| compound | symmetry | system | theory | result |
|---|---|---|---|---|
| C16H11IO | P1 | - | r2SCAN+D3(BJ) | ΔEf -0.08 eV/atom |
| PdZrHfS6 | P1, no. 1 | +2% biaxial strain parallel to (010) | HSE06+D3 | theoretical minimum direct band gap 1.662 eV; ΔE vs. the undeformed cell 8.432 meV atom⁻¹; mean in-plane stress σ∥ (positive = tensile) 3.129 GPa |